Simulation summary

* rhombohedral Zn2HfSnO6 (R3), superlattice period 1 + 1: SevenNet-0+D3(BJ) (machine-learned potential) mean atomic volume 11.6 A^3/atom
* orthorhombic FeCoPt2 (Pmm2): PBEsol mean atomic volume 13.2 A^3/atom
* SnAt2, two-dimensional crystal: sX-LDA ionization potential 6.18 eV
* YCrO4 (I41/amd): r²SCAN net magnetization 0.17 μB/atom
* rhombohedral Cd2ScN (R-3m): PBEsol density of states within about 0.4 eV of the Fermi energy 0.670 states/eV per atom
* orthorhombic Ti3Sb (Cmcm): SCAN density of states within about 0.4 eV of the Fermi energy 1.051 states/eV per atom
* Mg2Ag2AsP (P4/nmm), 2 + 2 superlattice: r²SCAN formation energy from the elements -0.34 eV per atom
* orthorhombic Co4Ni (Immm): r²SCAN computed band-gap energy 0.00 eV
* Sr2SiGeO6 (P4/mmm), 1 + 1 superlattice: SCAN (remark: doubtful: it includes the strain energy of another functional's geometry) formation energy from the elements -2.78 eV per atom
* Y5P (R-3m): LDA density of states within about 0.4 eV of the Fermi energy 1.324 states/eV per atom
* orthorhombic V2Ni3Pd3 (Pmmn), superlattice period 2 + 2: r²SCAN computed band-gap energy 0.00 eV
* cubic Ir3Sn (Pm-3m): PET-OMAD-S (machine-learned potential) formation energy from the elements 0.04 eV per atom